SSeTe2Zn4 in Fmm2, no. 42; r²SCAN; V/N: 24.7 Å3/atom